Simulation summary

When ScTa2Ga4 (I4/mmm) is calculated with mBEEF, the density of states within about 0.2 eV of the Fermi level is 0.369 states/eV per atom.
We ran DFT-HSE06 on Y2CoIr2Au (C2/m) and found that its density of states within about 0.2 eV of the Fermi level is 0.427 states/eV per atom, its spin polarisation near the Fermi level is -15.15 % and its largest spin moment on one atom is 2.078 μB.
We ran DFT-HSE06 on SnGeCSi5 (P222) and found that its density of states within about 0.2 eV of the Fermi level is 0.046 states/eV per atom.
We ran DFT-HSE06 on MgNb2Pt4Zn (R-3m) and found that its density of states within about 0.2 eV of the Fermi level is 0.467 states/eV per atom.
We ran vdW-DF3-opt1 on Pd5Hg (P4/mmm) (remark: doubtful) and found that its density of states within about 0.2 eV of the Fermi level is 1.292 states/eV per atom.
When SrTaO3 (I4/mcm) is calculated with DFT (LDA), the density of states within about 0.2 eV of the Fermi level is 0.244 states/eV per atom.
When TiFe3 (Pm-3m) is calculated with DFT-PBEsol, the density of states within about 0.2 eV of the Fermi level is 1.376 states/eV per atom, the mean Fermi velocity is 2.415 10⁵ m/s, the spin polarisation near the Fermi level is -40.19 % and the largest spin moment on one atom is 1.370 μB.
We ran WC on TiTa2Si2 (P4/mbm) and found that its density of states within about 0.2 eV of the Fermi level is 0.294 states/eV per atom.